Simulation summary

Sr2RhCu (R3m, No. 160) | r²SCAN | ρ 4.55 g/cm^3 | energy above the lowest-energy combination of other phases -39 meV per atom | cohesive energy 3.45 eV per atom | DOS at the Fermi level 0.61 per eV per atom
Fe2TiO5 (C2/c) | r²SCAN | magnetic moment per atom 0.0 μB/atom